| crystal | symmetry | system | method | result | lab value |
|---|---|---|---|---|---|
| LaPdCuZn | R3m | - | DFT (PBEsol) | elastic Debye temperature θD 244.8 K | - |
| AuSi | Immm | in the CuSi lattice | HSEsol | lowest optical phonon frequency at Γ (imaginary shown as negative) 34.77 cm^-1 | - |
| cadmium indium selenide (CdIn2Se4) | I422 | - | DFT (r2SCAN) | density 5.770 g/cc; mean nearest-neighbor separation 2.692 Å; a 7.515 Å; c-axis length 6.705 Å; mean bond length between the Cd site and its 8 nearest neighbours 3.211 Å | CdIn2Se4 (tetragonal pseudocubic, P-42m): density = 5.54 g/cm³ |
| AlBN2 | R3m | +1.5% uniaxial strain parallel to [0001] | hybrid DFT (HSE06) | calculated band-gap energy 4.09 eV | - |